Simulation summary

compound & case & theory & remark & shortest axis of the pseudocubic unit cell [angstrom] & intermediate pseudo-cubic cell parameter [angstrom] & largest pseudocubic lattice parameter [angstrom] \\
\hline
strontium and tungsten co-doped Hf$_{0.5}$Zr$_{0.5}$O$_2$, monoclinic P21/c polymorph, 6.25% and 6.25% of cation sites respectively & fully relaxed, single Hf$_{14}$Zr$_{14}$Sr$_2$W$_2$O$_{64}$ SQS & HSE06 & not checked against measurements & 5.167 & 5.199 & 5.346 \\
polar orthorhombic (Pca21) HfO$_2$ with Y on 6.25% of the cation sites and Nb on 6.25% of the cation sites & epitaxially strained to the (001) plane of the polar phase at +2% biaxial strain, in its own lowest-energy orientation, single Hf$_{28}$Y$_2$Nb$_2$O$_{64}$ SQS & PBEsol & not checked against measurements & 4.970 & 5.130 & 5.341 \\
tetragonal (P42/nmc) ZrO2 with Mg on 6.25% of the cation sites and Mo on 6.25% of the cation sites & stress-free, one quasi-random Zr28Mg2Mo2O64 cell & r2SCAN+rVV10 & not checked against measurements & 5.074 & 5.095 & 5.204 \\
P42/nmc tetragonal Hf$_{0.5}$Zr$_{0.5}$O$_2$ containing 3.12% calcium and 6.25% tantalum on the metal sites & fully relaxed, single Zr$_{15}$Hf$_{14}$Ta$_2$CaO$_{64}$ SQS & HSE06 & not checked against measurements; the tetragonal cell is distorted, and is tetragonal only on average & 5.089 & 5.091 & 5.174 \\
tetragonal (P42/nmc) HfO2 with Sc on 12.5% of the cation sites and Mo on 6.25% of the cation sites & stress-free, one quasi-random Hf26Sc4Mo2O64 cell & r²SCAN & not checked against measurements; the tetragonal cell is distorted, and is tetragonal only on average & 5.057 & 5.079 & 5.181 \\
antipolar orthorhombic Pbca HfO$_2$ with cation fractions of 12.5% scandium and 6.25% tungsten & fully relaxed, single Hf$_{26}$Sc$_4$W$_2$O$_{64}$ SQS & r²SCAN & not checked against measurements & 4.993 & 5.052 & 5.216 \\
antipolar orthorhombic (Pbca) ZrO2 with Se on 6.25% of the anion sites & supercell of Zr$_{32}$O$_{60}$Se$_4$, σ$_{ij}$ = 0 for all components & r²SCAN & not checked against measurements & 5.125 & 5.176 & 5.369 \\
polar orthorhombic HfO$_2$ (space group 29) with cation-site Gd at 12.5% and compensating O vacancies on 3.12% of the O sublattice & epitaxially strained to the (001) plane of the polar phase at 0% biaxial strain, in its own lowest-energy orientation, single Hf$_{28}$Gd$_4$O$_{62}$ SQS & r²SCAN & not checked against measurements & 5.077 & 5.134 & 5.274 \\
antipolar Pbca phase of Hf$_{0.5}$Zr$_{0.5}$O$_2$ with Zn substituted on 3.12% of the cation sites and 1.56% of the O sites vacant for charge compensation & epitaxially strained to the (001) plane of the polar phase at 0% biaxial strain, in its own lowest-energy orientation, single Zr$_{16}$Hf$_{15}$ZnO$_{63}$ SQS & r2SCAN+rVV10 & not checked against measurements & 5.038 & 5.064 & 5.243 \\
non-polar orthorhombic (Pbcn) Hf0.5Zr0.5O2 with S on 6.25% of the anion sites & fully relaxed, single Hf$_{16}$Zr$_{16}$O$_{60}$S$_4$ SQS & PBEsol & not checked against measurements & 5.049 & 5.225 & 5.676 \\
polar orthorhombic (Pca21) Hf0.5Zr0.5O2 & clamped to the polar phase's (101) plane at +2% biaxial strain, in its own lowest orientation, one quasi-random Hf16Zr16O64 cell & r2SCAN+rVV10 & not checked against measurements & 5.072 & 5.141 & 5.260 \\
antipolar orthorhombic Pbca ZrO$_2$ with cation fractions of 6.25% zinc and 6.25% tungsten & fully relaxed, single Zr$_{28}$Zn$_2$W$_2$O$_{64}$ SQS & r2SCAN+rVV10 & not checked against measurements & 5.010 & 5.070 & 5.236 \\